Computed values

1. chalcopyrite CuGaS2: r²SCAN density 4.41 g/cc, E_compound − E_competing phases -68 meV atom⁻¹, E_coh per atom 3.87 eV per atom [experiment: density 4.35 g/cm³ (gallite, calculated from X-ray cell)]
2. Ba2Lu2O5 (Ima2): DD-r²SCANH with spin-orbit coupling DD-r2SCANH minimum direct gap minus fundamental gap 0.00 eV
3. triclinic VSe5 (#2): r²SCAN+rVV10 ΔEf -0.38 eV per atom
4. orthorhombic KTiTaO5 (#62): HSE06, on the structure from r²SCANh, of the electrons alone, at long wavelengths refractive index n (HSE06) 1.921, birefringence Δn calculated with HSE06 0.225